Simulation summary

* hydroxylated MgO(111), with 13.1 bridging OH per nm², recoil ejection of Mg from the surface, Mg bonded to 6 O atoms of the slab and 2.02 Å lower than the highest atom, initial velocity along the outward normal, 0.91 nm² supercell, T = 0 K: HSE06 on r²SCAN geometries (remark: not checked against measurements) frozen-geometry removal energy E_rem of neutral Mg 12.64 eV
* yttrium aluminum garnet (Y3Al5O12), Ir dopant on an Y site: HSE06 closest iridium–oxygen distance, charge state 0 2.13 angstrom, iridium displacement from the lattice site in the 0 charge state 0.04 angstrom, closest iridium–oxygen distance, charge state -1 2.03 angstrom, iridium displacement from the lattice site in the -1 charge state 0.99 angstrom, closest iridium–oxygen distance, charge state -2 2.06 angstrom, iridium displacement from the lattice site in the -2 charge state 1.10 angstrom
* amorphous InGaZnO_x (In/Ga/Zn molar ratio 4/1/1), Zn atom (bonded to 5 O; 3.39 Å from the defect) at an O vacancy (charge +2; the missing O was bonded to 2 In and 1 Zn; nearest metals In at 2.3 Å, Zn at 2.4 Å, In at 2.6 Å, Zn at 2.9 Å and In at 3.1 Å): HSE06 on r²SCAN geometries (remark: such values missed their lab check; a learned potential made the glass) nuclear quadrupole coupling constant C_Q of ⁶⁷Zn 9.8 MHz
* corundum (aluminum(III) oxide), vacancy–C complex (V_O–C_O), spin-polarized, total moment 1 μB at charge state +3 and 0 μB at charge state +2: HSE06 (remark: it has rearranged away from the named sites; one charge is never the lowest (negative U); such values missed their lab check) Franck–Condon relaxation energy in charge state +3 after a vertical transition from charge state +2 1.53 eV, mean number of phonons emitted (Huang–Rhys factor) on relaxing in charge state +3 from the charge +2 geometry 22, effective harmonic phonon energy of the q = +3 potential energy curve in the +3/+2 configuration coordinate diagram 61 meV, Franck–Condon relaxation energy in charge state +2 after a vertical transition from charge state +3 1.59 eV, mean number of phonons emitted (Huang–Rhys factor) on relaxing in charge state +2 from the charge +3 geometry 23, effective harmonic phonon energy of the q = +2 potential energy curve in the +3/+2 configuration coordinate diagram 61 meV
* reaction CH3OH* → CH3* + OH* on Ru(0001) precovered with 1.3 dmbd per nm², 1.59 nm² cell, dmbd: 2,3-dimethylbutadiene: RPBE//rev-vdW-DF2 (remark: not checked against measurements) ΔrE for separately adsorbed species -0.53 eV
* the reaction WOCl4* → WOCl3* + Cl* on Si-terminated tetragonal WSi2(112) precovered with 18.5 W per nm², 1.24 nm² cell: r²SCAN+rVV10//rev-vdW-DF2 (remark: the same calculation in rev-vdW-DF2 missed its lab check on clean surfaces' barriers; an adsorbed state may be short-lived; it may split as it lands; the layer is metastable; further bonds break past the saddle) transition-state energy relative to the adsorbed reactant 0.02 eV
* zinc blende cadmium(II) telluride, Er dopant on a Cd site, chemical potentials referenced to the elemental phases: HSE06 (remark: the guest's 4f shell is frozen; not checked against measurements) formation energy with the Fermi level at midgap -1.69 eV, stable charge state q at midgap EF 1 e, defect formation energy of the +1 charge state for EF at the valence band edge -2.48 eV
* clean (110) surface of tungsten, one impact of a neutral 75 eV Ar atom, incidence angle 0° from the normal, aiming point displaced 0.1 Å from the centre of the widest gap between the outermost atoms, closest approach of the incident line 1.57 Å to one topmost W and 1.73 Å to another, substrate temperature 0 K: r²SCAN molecular dynamics (remark: one trajectory, not a mean) largest depth attained by Ar along the inward normal from the uppermost host atom (negative above it) 1.79 angstrom, projectile–W distance of closest approach 1.32 angstrom, maximum recoil energy of any W target atom 26.19 eV
* CoAl [Pm-3m], randomly placed interstitial C atoms, 2.8 per 100 lattice sites, begun with parallel moments: LDA on PBEsol geometries magnetic moment magnitude averaged over atoms 0.03 μ_B, max. abs. site magnetic moment 0.42 μ_B
* Si3H8* dissociation into SiH3SiHSiH3* and H* on Si-terminated NiSi2(111) with 8.7 preadsorbed Cl atoms per nm², supercell area of 1.15 nm²: rev-vdW-DF2 (remark: not checked against measurements; the surface itself rearranges) ΔrE for separately adsorbed species 0.83 eV
* an O vacancy near the interface of SiO2 on the polar faces of GaN, 6.1 Å into the amorphous SiO2 from interface 1, the Ga face, (0001), of GaN against SiO2, total charge 0, reaction: Si-Si + HF → Si-F + H-Si: HSE06 (remark: one path at one site in one model; may include a change elsewhere in the stack; not checked against measurements) initial-state energy relative to the isolated neutral site and gas-phase HF -0.02 eV, TS energy referenced to the separated reactants, neutral site and gas-phase HF 1.11 eV, relative energy of the final state (zero: separated neutral site and HF gas molecule) -2.95 eV
* the gas-phase protolysis Sc(Me-amd)Cp2 + HCOOH → Sc(Me-amd)(HCOO)Cp + CpH, Me-amd: N,N'-dimethylacetamidinate: PW6B95-D3(BJ)//ωB97X-D3(BJ) (remark: the same calculation in ωB97M-V missed its lab check on transition metals' reaction enthalpies) enthalpy change of the reaction at 298 K -29.8 kJ mol⁻¹
* α-cristobalite SiO2(101) surface with 4.9 single silanol groups per nm², Si atom (in C6H15O6Si; bonded to 3 O, and to O of the surface) of the adsorbed product of the step O-Si(OEt)3* + O3 → O-Si(OEt)2(OCHMe-OOOH)* (earlier: Si(OEt)4 binds at O-H and loses OEt as EtOH), surface coverage 0.61 nm⁻²: r²SCAN ΔSCF on r²SCAN+rVV10 geometries (remark: not checked against measurements; the product may have lower forms) core-level Si 2p3/2 binding-energy shift (relative to Si bonded to 4 O in gaseous Si(OEt)4) 1.18 eV, initial-state part of the Si 2p3/2 shift (relative to Si bonded to 4 O in gaseous Si(OEt)4) 1.78 eV, final-state (screening) part of the Si 2p3/2 shift (relative to Si bonded to 4 O in gaseous Si(OEt)4) -0.60 eV
* monoclinic ZrO2 [P21/c], Ge on Zr's site next to N on O's site, charge +3, on the O site with 3 Zr at 2.05 to 2.16 Å, atom: Ge with 4 O at 1.82 to 1.90 Å and 1 N at 1.89 Å, part of the defect: r2SCAN QTAIM atomic charge of Ge in the ground state 2.39 e
* bare amorphous InGaZnO4, one impact of a neutral 15 eV Ar atom, incident along the normal, on a line that passes 0.86 Å from O 2.0 Å below the top and 1.02 Å from Zn 2.0 Å below the top, slab at 0 K, depths below the host's highest atom, negative above it: r²SCAN molecular dynamics (remark: the total energy wasn't well conserved; one trajectory, not a mean; a learned potential made the glass) ΔPE at 1.3 fs -0.04 eV, ΔPE at 8.9 fs -0.06 eV, ΔPE at 16.6 fs 0.18 eV, ΔPE at 24.4 fs 2.40 eV, ΔPE at 34.2 fs 9.22 eV, ΔPE at 38.6 fs 9.22 eV
* bare Ni(111), ordered monolayer of the thiol C18H38S (R-SH → RS* + ½ H2, R = octadecyl), 3.85 molecules per nm², 1 per cell: rev-vdW-DF2 (remark: not checked against measurements; uncertain by about 0.2 μB) FM slab spin moment difference, coated minus uncoated -0.4 μB per molecule